Computed values

## B_i at the Σ5 (210)[001] STGB in fcc Cu, 1 B/(0.14 nm² GB), tension ⊥ GB, T = 0 K, fixed lateral cell, 30-site bicrystal, min. width 3.6 Å, GB–GB distance 12 Å, ε vs. clean bicrystal length, tension > 0
DFT (r2SCAN) results
normal stress under 0% tensile strain: -4.0 GPa
normal stress under 3% tensile strain: 2.7 GPa
normal stress under 6% tensile strain: 8.3 GPa
normal stress under 9% tensile strain: 12.9 GPa
normal stress under 12% tensile strain: 16.1 GPa
normal stress under 15% tensile strain: 18.3 GPa